Calculated properties

Compound  Symmetry  System  Theory  Computed smallest direct gap [eV]
MgLaLuO₄  Aem2  pressurized to 6 GPa  AM05  3.922